formula  symmetry  method  remark  result
Np2Se5  P4_2/nmc  r2SCAN+rVV10  -  largest atomic moment 3.45 μB; size of the spin polarisation at Fermi level 84 %
Ni6V2O11  R-3  r2SCAN+U  -  largest atomic moment 1.65 μB; magnetisation 0.00 T; lead of parallel spins over the best other order -56 meV per magnetic atom
Mn2O2(SO4)  P-42m  PBE  -  largest atomic moment 3.04 μB; magnetisation 0.00 T; lead of parallel spins over the best other order -167 meV per magnetic atom
K2CoO3  Cmcm  r2SCAN+rVV10  -  largest atomic moment 2.75 μB; magnetisation 0.00 T; lead of parallel spins over the best other order -390.2 meV per magnetic atom
ThOI  P4/nmm  r2SCAN+rVV10  -  largest atomic moment 0.25 μB; magnetisation 0.14 T; size of the spin polarisation at Fermi level 66 %; lead of parallel spins over the best other order 6 meV per magnetic atom
FeBrF2  P4/nmm  r2SCAN+U  -  largest atomic moment 3.89 μB; magnetisation 0.00 T; lead of parallel spins over the best other order -112 meV per magnetic atom
Cr2MnP  I-42m  PBE  -  largest atomic moment 1.39 μB; magnetisation 0.00 T; size of the spin polarisation at Fermi level 0.0 %; lead of parallel spins over the best other order 0.0 meV per magnetic atom
Cr3TeBr7  P3m1  r²SCAN  the magnetic order is undecided  largest atomic moment 2.97 μB; magnetisation 0.34 T; lead of parallel spins over the best other order 0.0 meV per magnetic atom